DFT results

Ge vacancy near the GeO2/Ge(001) interface, 2.1 Å on the Ge side of interface 1, site bonded to 4 Ge atoms by HSE06 (remark: one site in one model; the defect moves or rebonds away from this site; includes a wider rearrangement of the stack; not converged with the cell's size; this method missed its lab check) → transition level above valence band of amorphous GeO2 (-1/-2) 4.00 eV, transition level below conduction band of amorphous GeO2 (-1/-2) 1.19 eV